DFT results

## LiSc₂NbO₆ (R3), point defect Ti(Nb), 1 in 4
BEEF-vdW results
net spin magnetisation per cell: 0.998 Bohr magnetons

## SrNiSnPb₂ (I4mm)
r²SCAN results
average volume per atom: 26 A^3/atom

## chalcopyrite BeSiN₂ (I4̄2d)
HSE results
computed energy gap: 4.9 eV

## (001) FeGeO₃ clinopyroxene surface (C2/c), 10.0 Å film
vdW-DF results
electron affinity: 4.6 eV

## α-PbO2-type GeO₂ (Pbcn), point defect Se(Ge), 1 in 8
HISS results
computed largest gap near EF: 4.217 eV
computed energy separation between the highest filled and lowest empty states: 4.217 eV
expt.: undoped GeO2 (rutile, P42/mnm): band gap 4.68 eV

## B2 CoSi, point defect Mo(Co), 1 in 16
PET-OMat-S (machine-learned potential) results
substitution energy: 0.6 eV

## Cs₂RbScAt₆ (Fm3̄m), neutral point defect Scᵢ, 30-atom cell
GGA-PBEsol results
remark: doubtful: the moment doesn't fit the electron count, so bands are partly filled on this k-mesh
net spin magnetisation per cell: 1.422 Bohr magnetons
maximum spin magnetic moment on a single atom: 0.707 Bohr magnetons

## TaSnS₃Se (P3m1), point defect Pb(Sn), 1 in 4
HSE06+D3(BJ) results
electronic density of states near the Fermi level (within about 0.4 eV): 0.242 states/eV per atom

## (110) Ta₃Mo₂Rh surface (P4/mmm), 9.1 Å film
GGA-PBEsol results
γ_surf: 2.8 J m-2

## ZrNiGe (Pnma), (100) surface, 13.0 Å film
r²SCAN results
electron work function: 4.5 eV

## PdSe₂ (Pa3̄)
LDA results
electronic density of states near the Fermi level (within about 0.4 eV): 0.572 states/eV per atom

## (100) Y₃AsS₂ surface (Immm), 7.9 Å film
r²SCAN results
electronic density of states near the Fermi level (within about 0.2 eV): 0.457 states/eV per atom